Simulation summary

| Formula | System | Theory | Remark | Result |
|---|---|---|---|---|
| a-In-Zn-O (cation ratio In:Zn = 5:1) | nearest metal to an H on metal at an O vacancy holding one H (charge -1; with two electrons trapped on metals) | r2SCAN | such values missed their lab check, which had only other elements; a learned potential made the glass; most sites may ionize in a larger cell; some sites aren't minima in HSE06; most sites are probably less stable than at charge +1 | size of the quadrupole coupling C_Q of ¹¹⁵In (mean over 11 sites where that is In) 296 MHz; size of the quadrupole coupling C_Q of ¹¹⁵In (lowest of 11 sites where that is In) 152 MHz; size of the quadrupole coupling C_Q of ¹¹⁵In (highest of 11 sites where that is In) 427 MHz; scatter (1σ) of the size of the quadrupole coupling C_Q of ¹¹⁵In (over 11 sites where that is In) 101 MHz; size of the quadrupole coupling C_Q of ¹¹⁵In (mean over the 7 sites where it's bonded to 4 O and 1 H) 325 MHz; size of the quadrupole coupling C_Q of ¹¹⁵In (mean over the 3 sites where it's bonded to 5 O and 1 H) 186 MHz |
| amorphous In-Ga-Zn oxide (In:Ga:Zn = 5:1:3) | metal with a share of the trapped electrons at an O vacancy (charge 0) | r2SCAN | such values missed their lab check, which had only other elements; a learned potential made the glass; some sites may ionize in a larger cell; some sites aren't minima in HSE06 | size of the quadrupole coupling C_Q of ¹¹⁵In (mean over the 9 sites where it's bonded to 5 O) 170 MHz |
| In-Ga-Zn oxide (amorphous, 3:1:1 metal atomic ratio) | metal with a share of the trapped electrons at interstitial H (charge -1; with two electrons trapped on metals) | HSE06 on r2SCAN geometries | such values missed their lab check, which had only other elements; a learned potential made the glass; most sites may ionize in a larger cell; some sites aren't minima in HSE06; most sites include a lasting rearrangement of the glass; most sites are probably less stable than at charge +1 | size of the quadrupole coupling C_Q of ¹¹⁵In (mean over 38 sites where that is In) 290 MHz; size of the quadrupole coupling C_Q of ¹¹⁵In (lowest of 38 sites where that is In) 116 MHz; size of the quadrupole coupling C_Q of ¹¹⁵In (highest of 38 sites where that is In) 476 MHz; scatter (1σ) of the size of the quadrupole coupling C_Q of ¹¹⁵In (over 38 sites where that is In) 101 MHz; size of the quadrupole coupling C_Q of ¹¹⁵In (mean over the 13 sites where it's bonded to 3 O) 334 MHz; size of the quadrupole coupling C_Q of ¹¹⁵In (mean over the 16 sites where it's bonded to 4 O) 305 MHz |
| In-Ga-Zn oxide (amorphous, 5:1:6 metal atomic ratio) | metal with a share of the trapped electrons at interstitial H (charge -1; with two electrons trapped on metals) | r2SCAN | such values missed their lab check, which had only other elements; a learned potential made the glass; most sites may ionize in a larger cell; some sites aren't minima in HSE06; most sites include a lasting rearrangement of the glass; most sites are probably less stable than at charge +1 | size of the quadrupole coupling C_Q of ¹¹⁵In (mean over the 6 sites where it's bonded to 5 O) 274 MHz |
| amorphous In-Zn oxide (In:Zn = 1:1) | metal atom (of those within 4 Å) whose 1s level changes most at interstitial H (charge +1) | HSE06 on r2SCAN geometries | such values missed their lab check, which had only other elements; a learned potential made the glass; some sites include a lasting rearrangement of the glass | size of the quadrupole coupling C_Q of ¹¹⁵In (mean over 14 sites where that is In) 217 MHz; size of the quadrupole coupling C_Q of ¹¹⁵In (lowest of 14 sites where that is In) 57 MHz; size of the quadrupole coupling C_Q of ¹¹⁵In (highest of 14 sites where that is In) 341 MHz; scatter (1σ) of the size of the quadrupole coupling C_Q of ¹¹⁵In (over 14 sites where that is In) 89 MHz; size of the quadrupole coupling C_Q of ¹¹⁵In (mean over the 5 sites where it's bonded to 5 O) 258 MHz; size of the quadrupole coupling C_Q of ¹¹⁵In (mean over the 8 sites where it's bonded to 6 O) 184 MHz |